DFT results

At the r2SCAN+rVV10 level, a free-standing (210) film of 8 cation layers cut from antipolar orthorhombic (Pbca) Hf0.5Zr0.5O2 (indexed on a 10.0 × 5.2 × 5.1 Å cell, Hf and Zr in alternate planes, with 3 H2O taken up on each face per 73 Å² cell) (remark: not checked against measurements; sensitive to the arrangement of H) shows a cation sublattice layer spacing L7–L8 (L1 at the face with the higher vacuum level E_vac) of 1.515 angstrom.